First-principles data

Task: estimate the hybrid DFT (HSE06) result for RbIn2TiCl6 [R3] (+0.75% biaxial strain in the (0001) plane) (remark: doubtful: the run may have ended in a false, metastable or unconverged electronic or spin state).
Answer: largest local spin magnetic moment μ_spin 0.933 μB

Task: estimate the DFT (r2SCAN) result for Ba2MnZnO2SeS [P3m1] (on the lattice of Sr2MnZnO2SeS).
Answer: largest local spin magnetic moment μ_spin 4.317 μB